{"formula": "Ba2SrSeO6", "sg": "Fm-3m", "case": "holes", "xc": "r2SCAN+SOC", "peak relaxation-time-normalized power factor at 300 K [×10¹⁰ W/(m K² s)]": 34, "peak relaxation-time-normalized power factor at 600 K [×10¹⁰ W/(m K² s)]": 50, "peak relaxation-time-normalized power factor at 900 K [×10¹⁰ W/(m K² s)]": 55}
{"formula": "AsMgPSi", "sg": "I2_12_12_1, orthorhombic", "case": "conduction electrons", "xc": "HSE06+SOC", "peak relaxation-time-normalized power factor at 300 K [×10¹⁰ W/(m K² s)]": 4.7, "peak relaxation-time-normalized power factor at 600 K [×10¹⁰ W/(m K² s)]": 16, "peak relaxation-time-normalized power factor at 900 K [×10¹⁰ W/(m K² s)]": 34}
{"formula": "O6PtSr2Ti", "sg": "I4/m, tetragonal", "case": "conduction electrons", "xc": "HSE06+SOC", "peak relaxation-time-normalized power factor at 300 K [×10¹⁰ W/(m K² s)]": 19, "peak relaxation-time-normalized power factor at 600 K [×10¹⁰ W/(m K² s)]": 54, "peak relaxation-time-normalized power factor at 900 K [×10¹⁰ W/(m K² s)]": 88}
{"formula": "Ga2MgS2Se2", "sg": "R-3m, rhombohedral", "case": "conduction electrons", "xc": "r2SCAN+SOC", "peak relaxation-time-normalized power factor at 300 K [×10¹⁰ W/(m K² s)]": 8.4, "peak relaxation-time-normalized power factor at 600 K [×10¹⁰ W/(m K² s)]": 26, "peak relaxation-time-normalized power factor at 900 K [×10¹⁰ W/(m K² s)]": 48}